Calculated properties

intermetallic Sr3Au2Ga9 (Immm) by DFT (r2SCAN) -> nearest-neighbour Ga–Ga distance 2.62 angstrom, shortest Au–Ga distance 2.64 angstrom, shortest Sr–Ga distance 3.22 angstrom
MoNi2Si3 (molybdenum nickel silicide) (Pmc21) by DFT (r2SCAN) -> shortest Ni–Si distance 2.24 angstrom, shortest Mo–Si distance 2.49 angstrom
Mn5Rh6As (Immm) by DFT (r2SCAN) -> shortest Rh–As distance 2.57 angstrom, shortest Mn–Rh distance 2.61 angstrom
intermetallic SrHfBi3 (Pbcm) by r2SCAN+rVV10 -> shortest Hf–Bi distance 2.96 angstrom, nearest-neighbour Bi–Bi distance 3.29 angstrom, shortest Sr–Bi distance 3.51 angstrom
intermetallic Nb2Sn (I4/mmm) by DFT (r2SCAN) -> nearest-neighbour Nb–Nb distance 2.87 angstrom, shortest Nb–Sn distance 2.97 angstrom
C26H22Cu3N8O10 (P-1) by r2SCAN+rVV10 -> shortest O–H distance 0.97 angstrom, shortest C–H distance 1.08 angstrom, shortest C–O distance 1.24 angstrom, shortest C–N distance 1.33 angstrom, nearest-neighbour C–C distance 1.38 angstrom, shortest Cu–N distance 1.92 angstrom
intermetallic MnNiRhGa (F-43m) by DFT (r2SCAN) -> shortest Mn–Ni distance 2.56 angstrom, shortest Mn–Rh distance 2.56 angstrom, shortest Ni–Ga distance 2.56 angstrom
Ag4SnBr6 (silver tin bromide) (Cm) by r2SCAN+rVV10 -> shortest Sn–Br distance 2.79 angstrom, shortest Ag–Br distance 2.81 angstrom
MgNi5P (P4/mmm) by DFT (r2SCAN) -> shortest Ni–P distance 2.21 angstrom, shortest Mg–Ni distance 2.53 angstrom
SeIBr (Cm) by r2SCAN+rVV10 -> shortest Se–Br distance 2.35 angstrom, nearest-neighbour Se–Se distance 2.35 angstrom, shortest Se–I distance 2.62 angstrom, shortest I–Br distance 2.94 angstrom
CaMgCuGe2 (calcium magnesium copper germanide) (I-4m2) by DFT (r2SCAN) -> nearest-neighbour Ge–Ge distance 2.45 angstrom, shortest Cu–Ge distance 2.59 angstrom, shortest Mg–Ge distance 2.59 angstrom, shortest Ca–Ge distance 3.20 angstrom
intermetallic La8NiIn3 (P63mc) by DFT (r2SCAN) -> shortest La–Ni distance 2.83 angstrom, shortest La–In distance 3.27 angstrom, nearest-neighbour La–La distance 3.28 angstrom
CaGeO2(OH)2 (Cc) by DFT (r2SCAN) -> shortest O–H distance 1.01 angstrom, shortest Ge–O distance 1.73 angstrom, shortest Ca–O distance 2.33 angstrom
intermetallic Sm5Tl3 (I4/mcm) by DFT (r2SCAN) -> nearest-neighbour Sm–Sm distance 3.12 angstrom, nearest-neighbour Tl–Tl distance 3.12 angstrom, shortest Sm–Tl distance 3.21 angstrom
CsMnCmSe3 (Cmcm) by r2SCAN+rVV10 -> shortest Mn–Se distance 2.49 angstrom, Cm–Se nearest-neighbor distance 2.92 angstrom, shortest Cs–Se distance 3.62 angstrom
ordered Mg1.5Zn4.5Cu (Immm) by DFT (r2SCAN) -> shortest Cu–Zn distance 2.51 angstrom, nearest-neighbour Zn–Zn distance 2.52 angstrom, shortest Mg–Cu distance 2.69 angstrom, shortest Mg–Zn distance 2.81 angstrom
intermetallic BaAu (Fm-3m) by DFT (r2SCAN) -> shortest Ba–Au distance 3.33 angstrom
Rb4Cd3Cl10 (rubidium cadmium chloride) (I4/mmm) by r2SCAN+rVV10 -> shortest Cd–Cl distance 2.55 angstrom, shortest Rb–Cl distance 3.22 angstrom
intermetallic Y3MnCo3 (C2/m) by DFT (r2SCAN) -> nearest-neighbour Co–Co distance 2.24 angstrom, shortest Mn–Co distance 2.48 angstrom, shortest Y–Co distance 2.88 angstrom
Cs3NbPoS3 (R3m) by r2SCAN+rVV10 -> shortest Nb–S distance 2.27 angstrom, shortest Nb–Po distance 2.76 angstrom, shortest Cs–S distance 3.53 angstrom
MnPaF6 (manganese protactinium fluoride) (R-3) by r2SCAN+U -> shortest Mn–F distance 2.11 angstrom, shortest Pa–F distance 2.20 angstrom
AuScTe2 (gold scandium telluride) (P21/c) by r2SCAN+rVV10 -> shortest Au–Te distance 2.70 angstrom, shortest Sc–Te distance 2.91 angstrom
Tl3AlCl6 (thallium aluminum chloride) (Cmc21) by r2SCAN+rVV10 -> shortest Al–Cl distance 2.13 angstrom, shortest Tl–Cl distance 2.88 angstrom
CeZnGa (P63/mmc) by DFT (r2SCAN) -> shortest Zn–Ga distance 2.58 angstrom, shortest Ce–Zn distance 3.22 angstrom
Na2CuZnF6 (sodium copper zinc fluoride) (P21/c) by r2SCAN+U -> shortest Cu–F distance 1.90 angstrom, shortest Zn–F distance 1.98 angstrom, shortest Na–F distance 2.27 angstrom
intermetallic Fe4RuIr5 (P4/mmm) by DFT (r2SCAN) -> shortest Fe–Ir distance 2.59 angstrom, shortest Ru–Ir distance 2.69 angstrom
intermetallic Ti2CrCo (Fm-3m) by DFT (r2SCAN) -> shortest Ti–Co distance 2.63 angstrom, shortest Ti–Cr distance 2.63 angstrom
intermetallic Ca3Au3Al8 (C2/m) by DFT (r2SCAN) -> shortest Au–Al distance 2.58 angstrom, nearest-neighbour Al–Al distance 2.67 angstrom, shortest Ca–Al distance 3.05 angstrom, shortest Ca–Au distance 3.17 angstrom
intermetallic TaRh3 (R-3m) by DFT (r2SCAN) -> shortest Ta–Rh distance 2.69 angstrom, nearest-neighbour Rh–Rh distance 2.70 angstrom
TlPbHgCl5 (thallium lead mercury chloride) (C2/c) by r2SCAN+rVV10 -> shortest Hg–Cl distance 2.52 angstrom, shortest Pb–Cl distance 2.79 angstrom, shortest Tl–Cl distance 3.01 angstrom
TaNb2Ir3 (P4/mmm) by DFT (r2SCAN) -> shortest Ta–Ir distance 2.78 angstrom, shortest Nb–Ir distance 2.80 angstrom
intermetallic Y3AgIn (Cmcm) by DFT (r2SCAN) -> shortest Y–Ag distance 3.14 angstrom, shortest Y–In distance 3.18 angstrom